Task: estimate the PBE result for the neutral point defect V_Hf in rhombohedral Hf2W2C3 [No. 166] (28-atom cell).
Answer: near-Fermi-level density of states (DOS, window half-width ≈ 0.4 eV) 0.412 states/eV per atom

Task: estimate the PBE result for tetragonal Sr2TiRuO6 [No. 87].
Answer: near-Fermi-level density of states (DOS, window half-width ≈ 0.4 eV) 0.488 states/eV per atom

Task: estimate the PBE result for the point defect Se_P in orthorhombic ordered TaAs0.5P0.5 [No. 44] (11.1% Se) (remark: doubtful: the average over energy may be far from the value at the Fermi level itself, and can even change the other way).
Answer: near-Fermi-level density of states (DOS, window half-width ≈ 0.4 eV) 0.216 states/eV per atom

Q: What does LDA give for a neutral Sn-on-Au antisite (next to 9 Au and 3 Sn) in Au5Sn [R32] (24-atom cell) (remark: doubtful)?
A: The near-Fermi-level density of states (DOS, window half-width ≈ 0.4 eV) is 0.304 states/eV per atom.

Task: estimate the r2SCAN result for N substituting for C (site 4 of 4) in VSi3C4 [P3m1] (1 in 16).
Answer: near-Fermi-level density of states (DOS, window half-width ≈ 0.4 eV) 0.225 states/eV per atom, electron spin polarization in an energy window around EF 33.40 %, net spin magnetic moment per cell 3.908 Bohr magnetons and largest local magnetic moment (spin contribution) 0.717 Bohr magnetons

Task: estimate the r2SCAN result for the neutral point defect V_Ti in Ti2InN MAX phase (32-atom cell).
Answer: near-Fermi-level density of states (DOS, window half-width ≈ 0.4 eV) 0.444 states/eV per atom

Q: What does r2SCAN give for a neutral C interstitial in Zr2TiN3 [P2/m] (24-atom cell)?
A: The near-Fermi-level density of states (DOS, window half-width ≈ 0.4 eV) is 0.327 states/eV per atom.

Task: estimate the PBE result for As substituting for P in MoP [P3m1] (1 in 18).
Answer: near-Fermi-level density of states (DOS, window half-width ≈ 0.4 eV) 0.408 states/eV per atom

Task: estimate the LDA result for ZnInAl3 [P-1].
Answer: near-Fermi-level density of states (DOS, window half-width ≈ 0.4 eV) 0.396 states/eV per atom

Task: estimate the PBEsol result for P substituting for C (next to 3 Si and 1 Sn) in SnSi3C2Ge2 [Pm] (25% P).
Answer: near-Fermi-level density of states (DOS, window half-width ≈ 0.4 eV) 0.145 states/eV per atom

Task: estimate the rev-vdW-DF2 result for the point defect Bi_Cu in tetragonal CuCo2S4 [No. 141] (1 in 4).
Answer: near-Fermi-level density of states (DOS, window half-width ≈ 0.4 eV) 0.370 states/eV per atom

Q: What does PBE+D3(BJ) give for the point defect Bi_Te in trigonal NbReS3Te [No. 156] (1 in 4) (remark: doubtful: the average over energy may be far from the value at the Fermi level itself, and can even change the other way)?
A: The near-Fermi-level density of states (DOS, window half-width ≈ 0.4 eV) is 0.558 states/eV per atom.

Q: What does PBE+D3 give for the point defect Cl_Se in rhombohedral ZnGeCSe [No. 160] (1 in 7) (remark: doubtful)?
A: The near-Fermi-level density of states (DOS, window half-width ≈ 0.4 eV) is 0.119 states/eV per atom.

Task: estimate the LAK result for tetragonal TaSiAs [No. 129].
Answer: near-Fermi-level density of states (DOS, window half-width ≈ 0.4 eV) 0.229 states/eV per atom

Q: What does PBEsol give for the neutral point defect V_Hf (next to 3 Hf, 12 Mo and 1 Zr) in rhombohedral ordered Hf0.75Zr0.25Mo2 [No. 160] (36-atom cell)?
A: The near-Fermi-level density of states (DOS, window half-width ≈ 0.4 eV) is 0.726 states/eV per atom.

Q: What does r2SCAN give for the point defect Sb_Si (site 5 of 5) in tetragonal Si4C [No. 119] (6.25% Sb)?
A: The near-Fermi-level density of states (DOS, window half-width ≈ 0.4 eV) is 0.132 states/eV per atom.